{"compound": "TS2 of aqueous H3PO4/H3O⁺ etching of the Si-N bond in SiH(OH)2-NHSiH3, a silicon nitride cluster", "system": "3 further explicit waters, etchant at 1 mol/L, its parts already together, associative path; at this point: Si-N breaks", "method": "B3LYP-D4/C-PCM", "interatomic distance r(Si-N) for the bond to the departing group [Å]": 2.521, "imaginary-mode frequency νi (magnitude) [cm⁻¹]": 75}
{"compound": "tantalum mononitride (TaN)", "space_group": "P-62m", "system": "migration of the He interstitial, in the fastest direction, along [001]", "method": "PBEsol + harmonic transition-state theory on rescaled r2SCAN geometries and vibrations", "remark": "not checked against measurements; most of the impurity would be trapped at vacancies, so a measured diffusivity would be lower", "log₁₀[D(100 °C)/(m² s⁻¹)]": -8.1, "log₁₀[D(400 °C)/(m² s⁻¹)]": -7.5, "log₁₀[D(800 °C)/(m² s⁻¹)]": -7.3, "Arrhenius activation energy Ea of diffusion at 400 °C [eV]": 0.09, "log10 of the diffusion pre-exponential factor D0 (m²/s) at 400 °C": -6.8}
{"compound": "pristine p(2×2)-reconstructed Ge(100) with buckled dimers", "system": "surface Ge atom (bonded to 3 Ge, and to C of the adsorbate; 0.4 Å below the adsorbate-free surface's top heavy atom) beside reacted Pt(MeCp)Me3 (split into C8H13Pt (on Ge) and CH3 (on Ge)), coverage 0.78 per nm²", "method": "PBEsol ΔSCF on r2SCAN+rVV10 geometries", "remark": "its lab check passed, but had no case like this; a 3p hole stands in for the 3d one; other products may be lower", "Ge 3d5/2 core-level binding energy (CLBE, from the surface's pre-adsorption vacuum level, aligned to one measured peak) [eV]": 33.58, "Ge 3d5/2 binding energy shift relative to the substrate peak [eV]": -0.24}
{"compound": "an O vacancy holding one H in amorphous In-Ga-Sn oxide (In:Ga:Sn = 4:1:1)", "system": "mean over sites, Fermi level at the conduction band minimum, against ½O2 and ½H2", "method": "HSE06 (relaxed in HSE06)", "remark": "a learned potential made the glass; not checked against measurements; some of its traps are shallow in r2SCAN, and may ionise in a larger cell; at some sites another trap is over 1 eV lower", "charged-state formation energy (q = -1) [eV]": 4.52}